Computed values

As measured, HAlO2 (boehmite, Cmcm) has a mean surface energy of 0.5 J/m² (surface enthalpy). The (001) surface of HAlO2 (Pa-3) (7.1 Å film) was studied in MACE-MPA-0 (machine-learned potential), where its γ_surf equals 0.70 J/m^2.
RuCoPt3Al5 (Amm2) was studied in GGA-PBE, where its volume equals 13.8 Å3/atom.
Neutral Vac_Zn in ordered Mg0.5Zn0.5O (R-3m) (28-atom supercell under -1.6% (0001) biaxial strain ({111} of the parent cubic lattice), pure-element chemical potentials) was studied in MACE-MPA-0 (machine-learned potential), where its E_f equals 3.61 eV.
The (11-20) surface of HfVN2 (P-6m2) (8.8 Å film) was studied in GGA-PBEsol, where its ⟨dNN⟩ equals 2.034 Å, its film thickness (nucleus to nucleus) equals 7.516 Å and its minimum distance between any two atoms equals 1.906 Å.
ordered NbAs0.5P0.5(010) (Imm2) (15.3 Å thick film) was studied in r²SCAN, where its DOS within ~0.2 eV of EF equals 0.395 states/eV per atom.
Within WC, neutral Vac_I in Ca3PI3 (Pm-3m) (periodic cell with 28 atoms) is found to have a total spin magnetic moment of the cell of 1 Bohr magnetons and a largest atomic spin magnetic moment of 0.040 Bohr magnetons.
Within vdW-DF-cx, Na_Hf in HfTi2N3 (P-3m1) (site fraction 1/4) is found to have a DOS within ~0.4 eV of EF of 0.329 states/eV per atom.
Within AM05, Tl2ZnI2Cl2 (P21) is found to have a speed of sound (shear waves, polycrystal) of 0.957 km s⁻¹ and a Debye temperature derived from elastic moduli of 99.21 K.
Within LDA (VWN), rhombohedral Sb2Te3 (R-3m) (+3% biaxial strain in the (0001) plane) is found to have a calculated E_gap (HOMO-LUMO) of 0.079 eV.
Within GGA-PBEsol, the (110) surface of B2 RuTi (Pm-3m) (17.2 Å film) is found to have a DOS within ~0.2 eV of EF of 0.499 states/eV per atom.
BaPbZr2O6 (P4/mmm) was studied in GGA-PBEsol, where its a equals 4.164 Å, its c equals 8.323 Å, its ρ equals 7.168 g/cm^3, its ⟨dNN⟩ equals 2.249 Å and its average distance between Zr and its 6 nearest neighbours equals 2.082 Å.
Ga_Sn in Cu2ZnSnS4 (I-4) (site fraction 1/4) was studied in SevenNet-0 (machine-learned potential), where its energy of substitution equals -0.78 eV.
Within PW91, a film, in (001) orientation, of Cu (around 11 angstroms thick, outermost copper swapped out for palladium) is found to have a DOS within ~0.2 eV of EF of 0.518 states/eV per atom.
Within GGA-PBE, W2Mo (Cmmm) is found to have a DOS within ~0.2 eV of EF of 0.524 states/eV per atom.
Within SevenNet-l3i5 (machine-learned potential), ordered Na0.5Li0.5NbO3 (R3) is found to have a volume of 12.0 Å3/atom.
Within r²SCAN, Sb substituting for Te (site 1 of 5) in Cd2Hg2ZnTe5 (R3m) (20% Sb) is found to have an a of 4.545 Å, a c of 56.53 Å, a mean dopant–neighbour distance over the 4 closest atoms of 2.710 Å and a volume change per atom of -0.874 %.
Within GGA-PBEsol, HfZrGe2O8 (I-4) (remark: doubtful) is found to have a directional harmonic mean hole mass ⟨1/mh*⟩⁻¹ of 1.374 mₑ.
Al12As9Sb2P (Pm) was studied in HSE, where its calculated E_gap equals 1.90 eV.
Within HSE06@PBE, a sheet of Sb2S3 (R-3m) (3 layers) is found to have a CBM depth below vacuum of 4.98 eV.
Within r²SCAN, the (100) surface of LaRhSi3 (I4mm) (8.5 Å film) (remark: doubtful) is found to have a DOS within ~0.2 eV of EF of 0.460 states/eV per atom.
Within MACE-MPA-0 (machine-learned potential), Ga_Si (6-fold site) in Ge2SiN4 (R3m) (site fraction 1/4) is found to have an energy of substitution of 1.92 eV.
Bi4PO4Cl(010) (C2/m) (3.8 Å thick film) was studied in vdW-DF-C09, where its calculated E_gap equals 0.88 eV.
Experimentally, bulk PbSe (Fm-3m) has a band gap of 0.28 eV (direct). A 2D form of PbSe (Cmcm) (1-layer) was studied in PBE0@PBE, where its calculated E_gap equals 2.56 eV.
Within DFT-LDA, PbGeCSi(11-20) (P3m1) (5.7 Å thick film) is found to have an electron work function of 4.98 eV.